| formula | symmetry | case | functional | average DOS within approximately ±0.2 eV of the Fermi level [states/eV per atom] | mean Fermi speed [10⁵ m/s] | strain-induced change in total energy [meV per atom] | average in-plane stress (tensile positive) [GPa] |
|---|---|---|---|---|---|---|---|
| AuO2 | Fmmm, #69 | +3% (001) biaxial strain, out-of-plane dimension fixed | rev-vdW-DF2 | 0.841 | 2.309 | 15.15 | 5.009 |